Computed values

ordered Hf0.5Zr0.25Ti0.25S2 (space group #10), -2% (001) biaxial strain
functional: PBE+D3(BJ)
mean atomic volume: 20.1 Å³/atom